1. Cs2CuMnCl6 (space group I4/mmm), (100) surface, 3.6 Å film: r²SCAN+rVV10 (remark: doubtful: it includes the strain energy of another functional's geometry) surface energy 0.29 J m⁻²
2. SrBaSeTe (11-20) (space group R3m), slab thickness = 4.6 Å: WC (remark: doubtful: it includes the strain energy of another functional's geometry) surface energy 0.49 J m⁻²
3. Cd3Mg2Te5 (100) (space group Imm2), slab thickness = 9.2 Å: PBEsol surface energy 0.30 J m⁻²
4. AlGa2Ni4Y (11-20) (space group R-3m), slab thickness = 10.0 Å: HSE06 (remark: doubtful: it includes the strain energy of another functional's geometry) surface energy 1.60 J m⁻²